Simulation summary

When SmRu2Si2 (samarium ruthenium silicide) in I4/mmm is calculated with r²SCAN (remark: 4f moments left out), the total magnetic moment per atom is 0.00 Bohr magnetons per atom.

We ran DD-RSH-CAM with spin-orbit coupling on MgHfN2 in I41/amd and found that its computed VBM–CBM gap is 1.94 eV.

When LiLa4Cu3O4Se4 in P-42m is calculated with HSE06, the computed VBM–CBM gap is 2.95 eV.

We ran r²SCAN on Ta35WN18 (tantalum tungsten nitride) in Cm and found that its total magnetic moment per atom is 0.00 Bohr magnetons per atom.

We ran r²SCAN on Ti7Cd2Ga2B8 in Pmn21 and found that its total magnetic moment per atom is 0.00 Bohr magnetons per atom.

We ran r2SCAN+rVV10 on intermetallic Hf12PdZn4Bi2 in Cmmm and found that its E_form is -0.25 eV atom⁻¹.

When Sc4Zr9S24 in P-31m is calculated with r2SCAN+rVV10, the bulk modulus K is 40 GPa.

When Na3CuF6 in Ia-3 is calculated with r2SCAN+U, the modulus of rigidity (G) is 24 GPa and the E is 62 GPa.

We ran r2SCAN+rVV10 on SrO2 (strontium dioxide) in I4/mmm and found that its modulus of rigidity (G) is 52 GPa and its E is 130 GPa.

We ran r²SCAN on CaMg2AsP in P2/c and found that its E_form is -1.14 eV atom⁻¹.

We ran r2SCAN+rVV10 on InCl (indium monochloride) in I-42m and found that its modulus of rigidity (G) is 6 GPa and its E is 16 GPa.

When Ni11AuSn4Te8 (nickel gold tin telluride) in P6_3/mmc is calculated with LDA, the bulk modulus K is 78 GPa.

When the (001) surface of TaFeP in Pnma (no spin) is calculated with r2SCAN+rVV10, the γ_surf is 3.12 J m⁻².

We ran r²SCAN on Ta8SbS in P4mm and found that its crystallographic density Dx is 14.49 g/cm^3, its formation energy ΔEcp relative to the most competing phases is 73 meV per atom, its E_coh per atom is 7.16 eV atom⁻¹ and its D(EF) is 0.78 per eV per atom.

We ran r²SCAN on a (100)-oriented α-disodium molybdate surface (another cut of the same face) (remark: may be polar) and found that its γ_surf is 1.38 J m⁻².

We ran r²SCAN on a (110)-oriented intermetallic Os2TaIn surface in Fm-3m and found that its work function Φ is 4.59 eV.

We ran r2SCAN+rVV10 on the (120) facet of Cs2CdTe2 (cesium cadmium telluride) in Ibam and found that its γ_surf is 0.23 J m⁻².

When intermetallic CoBe12 in I4/mmm is calculated with r²SCAN, the total magnetic moment per atom is 0.00 Bohr magnetons per atom.

We ran r²SCAN on V16AlSi14As17 in Cmm2 and found that its total magnetic moment per atom is 0.00 Bohr magnetons per atom.

We ran BEEF-vdW, on RPBE's structures on the (001) surface of Pd21PtGe8Te6 in Cm (slab: large) and found that its S adsorption energy (BEEF-vdW) is -0.43 eV.

When a (112)-oriented CrVO4-type gallium(III) phosphate surface is calculated with r²SCAN, the ionization potential (IP) is 8.20 eV.

When K2CdO2 in Pbcn is calculated with HSE06, the computed VBM–CBM gap is 2.73 eV.

We ran r²SCAN on CsAgZrS3 (cesium silver zirconium sulfide) in P2_1/m and found that its total magnetic moment per atom is 0.00 Bohr magnetons per atom.

We ran vdW-DF-cx on 2H-tantalum(IV) selenide in P6_3/mmc and found that its crystallographic density Dx is 8.62 g/cm^3, its formation energy ΔEcp relative to the most competing phases is 7 meV per atom and its D(EF) is 0.93 per eV per atom. Measurements on it find a density of 8.66 g/cm³ (2H).

When delafossite PdCrO2 is calculated with r²SCAN, the bulk modulus K is 190 GPa.

When RbLaZrO4 (rubidium lanthanum zirconium oxide) in P-42_1m is calculated with r²SCAN, the bulk modulus K is 84 GPa.

When AgCu5Ge5BO18 in P1 is calculated with r2SCAN+U, the crystallographic density Dx is 3.66 g/cm^3.

When Rb2PaTaO6 (rubidium protactinium tantalum oxide) in Imma is calculated with HSE06, the computed VBM–CBM gap is 4.07 eV.

We ran r²SCAN on TaB (tantalum monoboride) in Pnma and found that its E_form is -0.88 eV atom⁻¹.

We ran r²SCAN on Ra2SnO4 (radium tin oxide) in I4/mmm and found that its modulus of rigidity (G) is 47 GPa and its E is 122 GPa.

We ran r2SCAN+rVV10 on ordered HgSe0.75S0.25 in I-42m and found that its total magnetic moment per atom is 0.00 Bohr magnetons per atom.

We ran r²SCAN on La2MgSnO6 (lanthanum magnesium tin oxide) in R-3 and found that its crystallographic density Dx is 6.66 g/cm^3, its formation energy ΔEcp relative to the most competing phases is 14 meV per atom and its E_coh per atom is 6.05 eV atom⁻¹.